Computed values

According to GGA-PBEsol, Cs2AgAuTiS4 (C222, No. 21) (under an applied pressure of 1 GPa) has a static dielectric constant of 9.3.

At the HSE level, LaBiAl2O6 (Imm2) (+3% uniaxial strain along [100], other dimensions held) (remark: without LO-TO splitting) shows a highest zone-center phonon of 746 cm⁻¹.

At the WC level, PbMg3Zn2Se6 (Cm, No. 8) shows a theoretical band gap of 1.75 eV.

According to HSE, BaPdSiGe2 (I4mm, No. 107) (+3% biaxial (100) strain at constant perpendicular cell length) has a theoretical band gap of 0.00 eV.

At the MACE-MPA-0 (machine-learned potential) level, Sr6Ir3Zn2Cd (Cm, No. 8) shows a volume of 34.0 Å³ per atom.

At the GGA-PBEsol level, ordered Sc0.75Ga0.25N (Cmmm, No. 65) (-0.5% (010) biaxial strain) shows a lowest optical phonon at the zone centre (negative if imaginary) of 89.57 cm⁻¹.

According to r²SCAN, RbSnSb (P3m1, No. 156) has a hole mass (harmonic mean over directions) of 0.252 m_e.

At the rMGGAC level, ordered Al0.25Ga0.75As0.25Sb0.75 (Pmm2, No. 25) shows a theoretical smallest direct gap of 1.492 eV.

At the LAK level, PbCdSn2S4 (P2/m, No. 10) shows a formation energy of -0.54 eV per atom.

According to MACE-MPA-0 (machine-learned potential), ordered Cd0.25Hg0.5Zn0.25Te0.75S0.25 (Cm, No. 8) has a volume of 32.5 Å³ per atom.

At the BEEF-vdW level, LiZrRhSn (F-43m) shows a Poisson's ratio (Hill average) of 0.277, a longitudinal speed of sound in a polycrystal of 5.165 km/s, a transverse speed of sound in a polycrystal of 2.870 km/s and an elastic Debye temperature of 369.4 K.

According to HSE, MnCoNiAl (F-43m) has a lowest optical phonon at the zone centre (negative if imaginary) of 226.9 cm⁻¹.